DFT results

[MnBr(H<sub>2</sub>O)<sub>5</sub>]⁺(aq), octahedral, sextet; ωB97M-V/SMD//B3LYP-D4 with no outer waters; intrinsic atomic orbital charge on Mn 1.41 e; intrinsic atomic orbital charge on the Br ligand -0.80 e; mean intrinsic atomic orbital charge per water ligand 0.08 e; intrinsic atomic orbital charge on the most positive H 0.432 e; spin population on Mn 4.80